Crystal	System	Theory	Remark	C_Q(⁶⁷Zn) [MHz]
melt-quenched amorphous InGaZnO4 (quench rate 3 K/ps)	Zn atom (bonded to 4 O; to 5 O without the defect; 3.12 Å from the defect) at interstitial H (charge -1; as a hydroxyl; nearest metals Ga at 2.6 Å, Ga at 2.6 Å, Zn at 3.1 Å, Zn at 3.1 Å and Zn at 3.2 Å)	LAK on r2SCAN geometries	such values missed their lab check; a learned potential made the glass; metals trap two of the electrons, and in HSE06 such forms are almost never as stable as charge +1; includes a lasting rearrangement of the glass; the sign means little, as η is near 1	-29.3